r2SCAN predicts that a neutral Rh vacancy in ZrRh2Cu (space group P4/mmm) (32-atom cell) has a mean outward shift of the defect site's first shell of neighbours of -0.016 Å and a largest shift of a host atom of 0.069 Å.